Simulation summary

Crystal; Space group; Case; Theory; Remark; Result
Ni₂Pt; Immm, orthorhombic; lattice fixed to that of Ru₂Pt; GGA-PBEsol; -; "near-Fermi-level density of states (DOS, window half-width ≈ 0.2 eV) 1.755 states/eV per atom; average Fermi velocity 2.395 10⁵ m/s; spin polarisation in the vicinity of the Fermi level -76.11 %; maximum site-projected spin moment 0.766 μB; direction-averaged Drude plasma frequency 5.817 eV; (ρλ)_avg over directions 5.533 10⁻¹⁶ Ω m²"
Sr₂ZrRuO₆; I4/m, tetragonal; +1% axial strain in the [100] direction; DFT-LDA; -; net magnetic moment μ 0.20 Bohr magnetons per atom
Fe₂OSe; I4̄m2, tetragonal; -; GGA-PBE; "not the ground state; doubtful: it includes the strain energy of another functional's geometry"; E_f -0.31 eV/atom
InSc₃O₆; Cm, monoclinic; -; GGA-PBE; -; "lattice constant a 13.28 Å; b-axis lattice constant 3.329 Å; lattice constant c 6.378 Å; theoretical density 4.205 g/cm^3; mean nearest-neighbour (NN) spacing 2.026 Å; angle between the a and c axes of the conventional cell 104.5 °"
Sc₂PCl; Fmmm, orthorhombic; at a pressure of 3 GPa; SCAN; -; near-Fermi-level density of states (DOS, window half-width ≈ 0.2 eV) 0.628 states/eV per atom
Ni3Sn3Si; Cm; -; GGA-PBEsol; -; E_f -0.29 eV/atom
BaSrZr2O6; Fm-3m; -; PET-OMat-S (machine-learned potential); -; B0 150 GPa
MnFe₂Ni₉; P4/mmm, tetragonal; +1.6% (001) biaxial strain, out-of-plane dimension fixed; PET-OMat-S (machine-learned potential); -; "strain energy 6.711 meV/atom; average in-plane normal stress (+ tensile, − compressive) 5.895 GPa"